Calculated properties

MoI3 surface species on an MoSi2(112) slab (tetragonal, Si-terminated) by rev-vdW-DF2 -> zero-point energy change on adsorption 0.03 eV, net Bader charge on the adsorbate -0.77 e, work function change on adsorption (one adsorbate per 1.24 nm²) 0.34 eV, highest harmonic wavenumber of the adsorbate 230 cm-1
α-AlF3(01-12) at its fivefold site, reaction Al* + F* + H2(g) → AlH* + HF(g) at a top Al atom (originally bonded to 5 F), 1.92 nm² cell by HSE06-D3(BJ)//r²SCAN+rVV10 (remark: not checked against measurements; a state may be metastable) -> reaction energy of the ligand's uptake 2.10 eV
7 at.% F-doped silica glass (SiOF) modeled as Si36F8O68, reaction Si-O + HCl → Si-Cl + H-O of one molecule with one Si-O bond, one typical bond, r = 1.62 Å, θ(Si–O–Si) = 142°, nearest neighbors of attacked Si: 4 O, of leaving O: 2 Si by r²SCAN on r²SCAN+rVV10 geometries (remark: not checked against measurements; the glass is a bond-switching model) -> energy of the molecule beside the bond before it reacts (relative to the free gas and the empty glass) -0.22 eV
the gas-phase dissociative ionization e⁻ + MoO2Cl(NEt2) → MoO2(NEt2)⁺ + Cl + 2 e⁻ by B2GP-PLYP-D3(BJ)//ωB97X-D3(BJ) (remark: not checked against measurements) -> thermochemical threshold energy at 0 K 12.01 eV
SrNbO3(001)/wz-Al0.67Sc0.33N(0001)/SrNbO3(001) heterostructure in short circuit with SrO electrode termination at both interfaces, 8 cation planes thick, ordered alloy with zigzag chains of the rarer cation, cubic perovskite SrNbO3 strained to fit the film, abrupt single-domain model by TASK on r²SCAN+rVV10 geometries (remark: the same calculation in r2SCAN+rVV10 missed its lab check; an electrode reconstructed; carriers spilled into the film in r2SCAN+rVV10, so barriers and fields reflect a pinned band edge, not the interface; includes any change in the interface's bonding) -> change in the electron barrier on polarization switching (pointing away from the electrode minus toward it) 2.72 eV
Mg solutes at the coherent Σ3 (112) twin, tilt axis [1-10], in bcc Mo, 1.37 solute atoms/nm² by PBEsol (remark: the same calculation in r2SCAN missed its lab check; the solute's site lies off the boundary plane) -> segregation energy from its most stable site in bulk Mo (negative if bound) (most stable site) 0.02 eV
a-InGaZnO (In:Ga:Zn = 3:1:2), Zn atom (bonded to 4 O; 3.67 Å from the defect) at an O vacancy holding two H (charge +2; as one H on metal and a hydroxyl; the missing O was bonded to 1 In, 1 Ga and 2 Zn; nearest metals Zn at 1.7 Å, Ga at 2.0 Å, Zn at 2.1 Å, In at 3.0 Å and Ga at 3.4 Å) by r2SCAN (remark: not checked against measurements; a learned potential made the glass; includes a lasting rearrangement of the glass; without the cell's charged background, about 0.2 eV higher per unit of positive charge; with the core hole its sign may differ) -> initial-state Zn 1s binding-energy shift (relative to its element's mean in the defect-free film) -0.49 eV, initial-state Zn 1s binding-energy shift (relative to the same atom without the defect) -0.41 eV
the reaction Si2H6* → SiH3SiH2* + H* on Ru(0001) precovered with 5.9 O per nm², 1.02 nm² cell by RPBE//rev-vdW-DF2 -> energy of the transition state relative to the gas-phase reactant -2.47 eV